Computed values

* Ga₅NiSc [P4/mmm], neutral Ga on the Ni site, 28-atom cell: r²SCAN average outward relaxation of the first-neighbor shell around the defect 0.097 Å, maximum atomic displacement in the host lattice 0.099 Å
* Mo3VSe8 [P-6m2], neutral Mo vacancy (site 2 of 2), 36-atom cell: r2SCAN+rVV10 average outward relaxation of the first-neighbor shell around the defect 0.004 Å, maximum atomic displacement in the host lattice 0.091 Å
* BiInSc₄N₂ [P6̄m2], neutral Sc vacancy (site 1 of 2), 32-atom cell: r²SCAN average outward relaxation of the first-neighbor shell around the defect 0.160 Å, maximum atomic displacement in the host lattice 0.160 Å
* Ti₃Zr₅N₄ [Pmm2], neutral N vacancy (site 3 of 4), 36-atom cell: r²SCAN average outward relaxation of the first-neighbor shell around the defect 0.062 Å, maximum atomic displacement in the host lattice 0.118 Å
* BaS [R3̄m], neutral Ba vacancy, under +0.8% of biaxial strain in the (111) plane, 32-atom cell: PBEsol average outward relaxation of the first-neighbor shell around the defect 0.167 Å, maximum atomic displacement in the host lattice 0.167 Å
* Zn₅Pd₆Mg [Cmmm], neutral Zn vacancy (site 2 of 3), 36-atom cell: r²SCAN average outward relaxation of the first-neighbor shell around the defect -0.018 Å, maximum atomic displacement in the host lattice 0.106 Å
* CoSr₂Ge₂O₇ [P4̄2₁m], neutral Co on the Sr site, 48-atom cell: HSE06 average outward relaxation of the first-neighbor shell around the defect 0.008 Å, maximum atomic displacement in the host lattice 0.473 Å
* In5GaP4Sb2 [C222], neutral Sb-on-In antisite (site 1 of 3), 24-atom cell: r²SCAN average outward relaxation of the first-neighbor shell around the defect 0.112 Å, maximum atomic displacement in the host lattice 0.196 Å
* Sc2S [P63mc], neutral Sc vacancy (site 2 of 2), 24-atom cell: r²SCAN average outward relaxation of the first-neighbor shell around the defect -0.014 Å, maximum atomic displacement in the host lattice 0.121 Å
* CaPt7Bi2P2 [I4/mmm], neutral Ca-on-Bi antisite, 24-atom cell: r²SCAN average outward relaxation of the first-neighbor shell around the defect 0.004 Å, maximum atomic displacement in the host lattice 0.058 Å
* Mo₃WS₂Te₆ [Cm], neutral Te vacancy (site 5 of 6), 24-atom cell: r2SCAN+rVV10 average outward relaxation of the first-neighbor shell around the defect -0.047 Å, maximum atomic displacement in the host lattice 0.058 Å
* In₄P₃Sb [P1], neutral P vacancy (site 1 of 3), 32-atom cell: r²SCAN average outward relaxation of the first-neighbor shell around the defect -0.132 Å, maximum atomic displacement in the host lattice 0.679 Å
* BiYLi₂Te₄ [P2/m], neutral Y vacancy, 32-atom cell: r²SCAN average outward relaxation of the first-neighbor shell around the defect 0.062 Å, maximum atomic displacement in the host lattice 0.151 Å
* GeSi₁₃ [Imm2], neutral Si vacancy (site 5 of 7), 70-atom cell: r²SCAN average outward relaxation of the first-neighbor shell around the defect -0.273 Å, maximum atomic displacement in the host lattice 0.412 Å
* Al₃In₅As₈ [Pm], neutral Al vacancy (site 3 of 3), 32-atom cell: PBEsol average outward relaxation of the first-neighbor shell around the defect -0.228 Å, maximum atomic displacement in the host lattice 0.381 Å
* ScHf4N5 [R-3m], neutral N vacancy (site 3 of 3), 30-atom cell: r²SCAN average outward relaxation of the first-neighbor shell around the defect 0.068 Å, maximum atomic displacement in the host lattice 0.091 Å